Calculated properties

According to DFT-HSE06, Ta on Al's site in amorphous Al2O3 (mean over sites) (remark: this method missed its lab check; a learned potential made the glass) has a vertical CTL (+2 → +1) vs. VBM of 4.76 eV, a vertical charge transition level below the CBM, charge +2 to +1 of 0.70 eV, a vertical CTL (+1 → +2) vs. VBM of 1.69 eV, a vertical charge transition level below the CBM, charge +1 to +2 of 3.78 eV, a vertical CTL (0 → +1) vs. VBM of 2.08 eV and a vertical charge transition level below the CBM, charge 0 to +1 of 3.39 eV.
At the DFT-HSE06 level, S on Si's site in amorphous Si3N4 (mean over sites) (remark: this method missed its lab check in oxides; a learned potential made the glass) shows a vertical CTL (+1 → 0) vs. VBM of 1.74 eV, a vertical charge transition level below the CBM, charge +1 to 0 of 2.46 eV, a vertical CTL (-1 → 0) vs. VBM of 0.61 eV and a vertical charge transition level below the CBM, charge -1 to 0 of 3.60 eV.
According to DFT-HSE06, Te on Hf's site in amorphous HfSiO4 (mean over sites) (remark: this method missed its lab check; a learned potential made the glass; often inside a band) has a vertical CTL (+1 → +2) vs. VBM of -0.43 eV, a vertical charge transition level below the CBM, charge +1 to +2 of 6.37 eV, a vertical CTL (0 → +1) vs. VBM of -0.17 eV and a vertical charge transition level below the CBM, charge 0 to +1 of 6.09 eV.
According to DFT-HSE06, a Cd substitutional on Ta (Cd_Ta) in amorphous tantalum-oxygen (28.6 at.% Ta and 71.4 at.% O) (avg. over sites) (remark: this method missed its lab check; a learned potential made the glass; only 2 of 6 sites gave a value) has a vertical CTL (-3 → -2) vs. VBM of 0.44 eV and a vertical charge transition level below the CBM, charge -3 to -2 of 4.43 eV.